We ran DFT-r2SCAN on Ca9Ag2Al7 (Pmmm) and found that its net magnetic moment μ is 0.00 μB/atom.
We ran HSE06+D3 on VO<sub>2</sub>H<sub>2</sub> (P-3m1) and found that its calculated direct band gap is 2.92 eV and its mass per unit volume is 3.54 g/cm3.
We ran DFT-r2SCAN on SrO2 (I4/mmm) and found that its formation energy is -2.09 eV per atom. Measurements on it find a formation enthalpy of -153.6 kcal/mol (298 K).
We ran r2SCAN+U on V<sub>2</sub>NaO<sub>4</sub> (C2/m) and found that its mass per unit volume is 3.77 g/cm3 and its energy relative to competing phases is 46 meV atom⁻¹.
When Mn<sub>6</sub>Na<sub>5</sub>P<sub>6</sub> (Cmm2) is calculated with DFT-r2SCAN, the V/N is 19.4 Å³ per atom.
We ran r2SCAN+rVV10 on DyLi<sub>2</sub>KI<sub>6</sub> (R3) and found that its V/N is 37.1 Å³ per atom.
When BaRhSi (P4/nmm) is calculated with DFT-r2SCAN, the V/N is 28.2 Å³ per atom.
When CsCuCl3 (P6122) is calculated with r2SCAN+rVV10, the mass per unit volume is 3.80 g/cm3, the energy relative to competing phases is -26 meV atom⁻¹ and the cohesion energy is 3.25 eV per atom.
When NbKS<sub>2</sub> (P6<sub>3</sub>/mmc) is calculated with DFT-r2SCAN, the electronic part of the relative permittivity at the r²SCAN level is 9.89.
When ZrPtGe (Pnma) is calculated with DFT-r2SCAN, the mass per unit volume is 11.60 g/cm3, the energy relative to competing phases is 58 meV atom⁻¹, the cohesion energy is 6.15 eV per atom and the density of states at the Fermi level is 0.07 per eV per atom.
We ran DFT-HSE06 on CsLu3O5 (Pmmm) and found that its calculated electronic band gap is 5.43 eV.
When V<sub>3</sub>Ti (P4/mmm) is calculated with DFT-PBE, the net magnetic moment μ is 0.00 μB/atom.
When Ta<sub>2</sub>PbS<sub>3</sub> (P-3m1) is calculated with r2SCAN+rVV10, the mass per unit volume is 9.42 g/cm3, the cohesion energy is 5.72 eV per atom and the density of states at the Fermi level is 0.451 per eV per atom.
We ran DFT-r2SCAN on Fe<sub>2</sub>KS<sub>3</sub> (Cmcm) and found that its formation energy is -0.91 eV per atom.
We ran a test of r2SCAN's magnetic order (no splitting calculated) on Fe<sub>2</sub>Sr<sub>2</sub>OS<sub>2</sub>F<sub>2</sub> (I4/mmm) and found that its mean AM spin splitting at the HSE06 level is 0.000 eV.
We ran DFT-r2SCAN on VCrBa<sub>2</sub>O<sub>6</sub> (Fm-3m) and found that its mass per unit volume is 6.46 g/cm3 and its cohesion energy is 5.77 eV per atom.